ordered PtGe₀.₅Si₀.₅ (space group Pmc2₁, No. 26), (100)-oriented surface, 9.1 Å slab by HSE06 hybrid DFT → work function 4.89 eV
K2NaCrH6 (space group Fm-3m) by GGA-PBEsol → Poisson's ratio (Hill average) 0.204, longitudinal speed of sound in a polycrystal 5.321 km/s, transverse speed of sound in a polycrystal 3.246 km/s, elastic Debye temperature 453.2 K
ordered Mg₀.₅Cd₀.₅O (space group Pmmn, No. 59), (010)-oriented surface, 6.7 Å slab by GGA-PBEsol → surface energy 0.74 J/m2
α-PbO2-type GeO₂ (space group Pbcn, No. 60), Pb(Ge) center, 1 in every 8 substituted by vdW-DF-C09 (remark: doubtful: it includes the strain energy of another functional's geometry) → substitution energy 3.46 eV